First-principles data

ordered Ta0.125Nb0.875 [I4/mmm], V(Nb)^× center (site 1 of 3), 32 atoms/cell by r2SCAN+rVV10+SOC → mean density of states in a window of roughly ±0.4 eV centred on EF 1.319 states/eV per atom
Au5Hf3 [P4/mmm], Au(Hf)^× center (10-fold site), 32 atoms/cell by r2SCAN+SOC → mean density of states in a window of roughly ±0.4 eV centred on EF 0.433 states/eV per atom
InMn4Zr [F-43m], W(Zr) center, on 1 of 4 sublattice sites by r²SCAN (remark: doubtful) → mean density of states in a window of roughly ±0.4 eV centred on EF 0.974 states/eV per atom, spin polarisation near the Fermi level -23.06 %, net spin magnetization integrated over the cell 36 μ_B, max. atomic spin moment ms 3.275 μ_B
NbScC2 [P63/mmc] by BLYP → mean density of states in a window of roughly ±0.4 eV centred on EF 0.273 states/eV per atom
ordered SnS1.5Se0.25Te0.25 [P3m1], Ta(Sn) center (site 4 of 4), on 1 of 16 sublattice sites by rVV10 → mean density of states in a window of roughly ±0.4 eV centred on EF 0.243 states/eV per atom
RuRh3Co2Al6 [P4/mmm], neutral Rh vacancy (next to 8 Al, 2 Co and 4 Rh), 48-atom cell by PBEsol → mean density of states in a window of roughly ±0.4 eV centred on EF 0.405 states/eV per atom, spin polarisation near the Fermi level 5.25 %, net spin magnetization integrated over the cell 1.565 μ_B, max. atomic spin moment ms 0.301 μ_B
HfAuIn [P-6m2] by OFR2 (remark: doubtful) → mean density of states in a window of roughly ±0.4 eV centred on EF 0.478 states/eV per atom
InNi8Ca3 [R3m] by OFR2 → mean density of states in a window of roughly ±0.4 eV centred on EF 0.853 states/eV per atom
CoInSb [F-43m], Ni(Co) center, on 1 of 8 sublattice sites by HSEsol → mean density of states in a window of roughly ±0.4 eV centred on EF 0.397 states/eV per atom
Al3Ru2 [I4/mmm], Cr(Ru) center, on 1 of 10 sublattice sites by r²SCAN → mean density of states in a window of roughly ±0.4 eV centred on EF 0.254 states/eV per atom, spin polarisation near the Fermi level -6.31 %, net spin magnetization integrated over the cell 3.298 μ_B, max. atomic spin moment ms 3.042 μ_B
PdPtCa2 [Fm-3m] by r2SCAN+SOC → mean density of states in a window of roughly ±0.4 eV centred on EF 0.254 states/eV per atom
Pt2Si [I4/mmm] by SOGGA11 (remark: doubtful) → mean density of states in a window of roughly ±0.4 eV centred on EF 0.270 states/eV per atom
SnMn3Ge2 [P6/mmm], Al(Sn) center, on 1 of 6 sublattice sites by LDA → mean density of states in a window of roughly ±0.4 eV centred on EF 0.823 states/eV per atom, spin polarisation near the Fermi level 7.92 %, net spin magnetization integrated over the cell 33.21 μ_B, max. atomic spin moment ms 2.073 μ_B
Cr3Si-type PtNb3, Zn(Nb) center, on 1 of 24 sublattice sites by r2SCAN+SOC → mean density of states in a window of roughly ±0.4 eV centred on EF 0.901 states/eV per atom
Bi8Ni3Y4 [P-4m2], V(Ni)^× center (site 3 of 3), 30 atoms/cell by HSE06 → mean density of states in a window of roughly ±0.4 eV centred on EF 0.461 states/eV per atom
ZnNiRuHf [Pmmm] by MS-B86bl → mean density of states in a window of roughly ±0.4 eV centred on EF 0.257 states/eV per atom
MnLiTl2H6 [P-3m1] by LDA → mean density of states in a window of roughly ±0.4 eV centred on EF 0.284 states/eV per atom, spin polarisation near the Fermi level -97.72 %, max. atomic spin moment ms 2.057 μ_B
Au2IrSc [P4/mmm], Au(Ir)^× center, 32 atoms/cell by PBEsol → mean density of states in a window of roughly ±0.4 eV centred on EF 0.302 states/eV per atom
RhWNb6 [I4/mmm], Rh(Nb)^× center (8-fold site), 32 atoms/cell by r²SCAN → mean density of states in a window of roughly ±0.4 eV centred on EF 0.763 states/eV per atom
RhGe4 [P3121] by PBEsol → mean density of states in a window of roughly ±0.4 eV centred on EF 0.277 states/eV per atom
Pt3Se4 [I41/amd], Cu(Pt) center (6-fold site), on 1 of 12 sublattice sites by LDA → mean density of states in a window of roughly ±0.4 eV centred on EF 0.413 states/eV per atom
GaCu2RuSc4 [R-3m], Si(Ga) center, on 1 of 4 sublattice sites by HSE06 → mean density of states in a window of roughly ±0.4 eV centred on EF 0.467 states/eV per atom
BaLa2Cu [P-3m1] by r²SCAN → mean density of states in a window of roughly ±0.4 eV centred on EF 1.664 states/eV per atom
ordered Sn0.25Si0.75 [Pm], V(Sn)^× center (site 1 of 3), 24 atoms/cell by GAM → mean density of states in a window of roughly ±0.4 eV centred on EF 0.163 states/eV per atom